DFT results

Compound	System	Method	Remark	Result
HF-induced Si–H bond breaking in the silicon model cluster SiH(SiH₃)₂–H in water	plus 4 explicit H2O, etchant conc. 1 M, proceeding associatively	ωB97M-V/SMD//B3LYP-D4	this method missed its lab check; no saddle was found, so a constrained structure stands in for it	electronic energy of TS1 (Si–F bond formation) relative to the isolated reactants 22.1 kJ mol⁻¹
HCl-driven scission of the Ge–O bond of Ge(GeH₃)₃–OGeH₃, a cluster model of native germanium oxide, in aqueous solution	1 M pre-complexed etchant, +3 explicit H2O, associative route	ωB97M-V/SMD//B3LYP-D4	this method missed its lab check; no saddle was found, so a constrained structure stands in for it	electronic energy of TS1 (Ge–Cl bond formation) relative to the isolated reactants -37.7 kJ mol⁻¹; electronic energy of TS2 (Ge-O bond cleavage) relative to the separated reactants -70.1 kJ mol⁻¹